r2SCAN meta-GGA predicts that ordered PdSi<sub>0.5</sub>Ge<sub>0.5</sub> (space group #26) has a DOS within ~0.4 eV of E<sub>F</sub> of 0.243 states/eV per atom. r2SCAN+D4 predicts that MgHgSeTe (space group R3m) has a calculated largest eigenvalue gap in the neighborhood of the Fermi level of 0.658 eV and a calculated occupied-unoccupied gap of 0.658 eV. GGA-PBEsol gives GaInBP<sub>3</sub> (space group #156) (remark: doubtful: the gap is so narrow that the bands may be inverted) a harmonic mean of the directional hole effective masses of 0.190 mₑ. revPBE+D3(BJ) gives RbCs<sub>2</sub> (space group #69) a DOS within ~0.4 eV of E<sub>F</sub> of 1.069 states/eV per atom. GGA-PBE predicts that hafnium substituting for titanium (Hf<sub>Ti</sub>) in PbTi<sub>2</sub>C MAX phase (1 out of 16) has a DOS within ~0.4 eV of E<sub>F</sub> of 0.531 states/eV per atom. DFT-LDA predicts that Bi substituting for Ge in Si3C2Ge (space group P21) (1 in 4) (remark: doubtful: it includes the strain energy of another functional's geometry) has a ΔE<sub>sub</sub> of 1.79 eV. r2SCAN meta-GGA predicts that Al<sub>3</sub>Ga<sub>2</sub>ScN<sub>6</sub> (space group #8) has a CBM effective mass of 0.46 mₑ. BLYP predicts that a neutral titanium vacancy (V<sub>Ti</sub>) in Ti<sub>2</sub>ZrHf<sub>3</sub>N<sub>6</sub> (space group #2) (24-site supercell) has a DOS within ~0.4 eV of E<sub>F</sub> of 0.308 states/eV per atom. PET-MAD-S 1.6 (machine-learned potential) predicts that ZrTaN2 (space group C2/m) has a polycrystalline shear modulus in the Voigt-Reuss-Hill approximation of 180.9 GPa, a Young's modulus (Voigt–Reuss–Hill average) of 432.5 GPa, a Poisson's ratio (Voigt–Reuss–Hill average) of 0.195, a polycrystalline longitudinal sound velocity of 6.567 km/s, a polycrystalline transverse sound velocity of 4.042 km/s and a Debye temperature derived from elastic moduli of 592.5 K. DFT-LDA predicts that the (010) surface of Nb2AsP (space group Cm) (5.1 Å film) has an E<sub>vac</sub> − E<sub>F</sub> of 4.39 eV. GGA-PBE predicts that a neutral tin vacancy (V<sub>Sn</sub>) (next to 6 Ca and 3 Cd) in SnCdCa (space group #157) (27-site supercell) has a DOS within ~0.4 eV of E<sub>F</sub> of 0.236 states/eV per atom. GGA-PBEsol predicts that the (11-20) surface of Ge<sub>2</sub>Sn (space group #164) (H-passivated thin film, t = 6.3 Å) has a nucleus-to-nucleus film thickness excluding hydrogen atoms of 4.297 Å and a shortest distance between non-H atoms of 2.445 Å.